Simulation summary

r²SCAN gives a substitutional Y impurity at the Al site neighboring a substitutional Zr impurity at the Al site in wurtzite AlN in #186 (charge +1, atom: N with 2 Al at 1.87 to 1.88 Å, 1 Zr at 2.03 Å and 1 Y at 2.19 Å, 2.0 Å from the defect) a ground-state Bader charge of N of -2.06 e and a change in N Bader charge relative to the perfect crystal of 0.34 e.